First-principles data

LAK gives W2IrPt (Pmm2, No. 25) (SL with (m, n) = (1, 1)) a D(E) averaged from about 0.4 eV below to about 0.4 eV above EF of 0.483 states/eV per atom.

PBEsol gives Y2Si3Ge3 (C2/m) (2 + 2 superlattice) a D(E) averaged from about 0.4 eV below to about 0.4 eV above EF of 0.342 states/eV per atom.

LDA predicts that Mn2Rh2Co2AlGa (P-4m2, No. 115) (SL with (m, n) = (1, 1)) has a volume per atom of 11.9 Å³ per atom.

HSE06 predicts that MgMnW2O8 (P-1, No. 2) (SL with (m, n) = (2, 2)) (remark: not the ground state) has a net magnetization of 0.42 μ_B/atom.

AM05 gives ScTiGa (P4/nmm, No. 129) (remark: doubtful: the run may have ended in a false, metastable or unconverged electronic or spin state) a maximum local spin moment of 0.000 Bohr magnetons.

PBEsol predicts that EuLiTeH (P4/nmm, No. 129) has a modulus of rigidity (Hill average) of 27.62 GPa, a Young's modulus E in the Hill approximation of 67.08 GPa, a c11 of 87.26 GPa, a c12 of 17.95 GPa, a c13 of 27.41 GPa and a c33 of 44.79 GPa.

r2SCAN predicts that PdPtTe2 (P-3m1, No. 164) (SL with (m, n) = (3, 3)) (remark: doubtful: the k-mesh, or the interpolation on it, may be too coarse) has a D(E) averaged from about 0.4 eV below to about 0.4 eV above EF of 0.522 states/eV per atom.

AM05 predicts that MgCd2Ga (Cmcm, No. 63) has a D(E) averaged from about 0.4 eV below to about 0.4 eV above EF of 0.318 states/eV per atom.